Crystal & Space group & System & Functional & Remark & Result \\
\hline
In2Ga2STe2Se & Pm & - & r2SCAN+D3(BJ) & - & hole effective mass m$_h$* harmonically averaged over directions 0.317 m₀; frequency of the highest optical mode at Γ in the computed cell 285.6 cm-1; mixing energy relative to In$_2$Ga$_2$SSe$_3$ and In$_2$Ga$_2$STe$_3$ in the Pm structure -3.351 meV per atom \\
PtPd$_3$Ti$_4$Ge$_4$ & P$\bar{4}$3m & - & HSE06 & - & formation energy per atom -0.82 eV/atom \\
CrB-type PdZr & - & - & r2SCAN & - & average DOS within approximately ±0.2 eV of the Fermi level 0.558 states/eV per atom; avg. Fermi velocity v$_F$ 3.367 10⁵ m/s; direction-averaged Drude plasma frequency 3.568 eV; direction-averaged resistivity scaling figure of merit (ρ$_{0λ}$) 17.77 10⁻¹⁶ Ω m² \\
ordered BeSiP$_{1.5}$Sb$_{0.5}$ & C2 & - & PBEsol+SOC & - & V/N 18.1 A^3/atom \\
In$_2$LuTe$_2$S$_2$ & Cm & - & r2SCAN & - & calculated band-gap energy 0.00 eV \\
AgTi$_4$C$_2$Sb & P$\bar{6}$m2 & - & vdW-DF-cx & - & V/N 14.3 A^3/atom \\
AuPS$_2$ & Pm & -1% biaxial strain in the (100) plane & r2SCAN+D3(BJ) & - & V/N 21.6 A^3/atom \\
Hf2Sn2Se3S5 & Cm & - & r2SCAN+D3(BJ) & - & V/N 24.1 A^3/atom \\
Al$_2$VZr & I4/mmm & - & r2SCAN & without LO-TO splitting & highest Γ-point phonon frequency 323 cm-1 \\
ordered Mg$_{0.5}$Zn$_{0.5}$La$_2$ & P4/mmm & - & r2SCAN+D4 & - & average DOS within approximately ±0.2 eV of the Fermi level 1.224 states/eV per atom \\
Zr$_2$O & P$\bar{3}$m1 & - & r2SCAN & - & a-axis lattice constant 3.277 Å; c lattice constant 5.193 Å; density 6.825 g cm⁻³; average distance from each atom to its closest neighbor 2.318 Å; mean interatomic distance between zirconium and its 3 nearest neighbouring atoms 2.318 Å \\
SnMgSeO$_6$ & P312 & - & SevenNet-0+D3(BJ) (machine-learned potential) & - & formation energy per atom -1.48 eV/atom \\
Sc$_2$GeS & I$\bar{4}$2d & - & r2SCAN & - & minimum optical phonon frequency ω$_{min}$ at the Γ point (imaginary modes negative) 53.26 cm-1 \\
MnW$_3$ & Cmmm & - & r2SCAN+rVV10 & - & magnetization M 0.56 μB per atom \\
Sn$_3$CdSe$_4$ & Pm$\bar{3}$m & - & LDA & - & formation energy per atom -0.43 eV/atom \\
CrC (chromium monocarbide) & Cmcm & - & PET-OMat-S (machine-learned potential) & - & formation energy per atom 0.27 eV/atom \\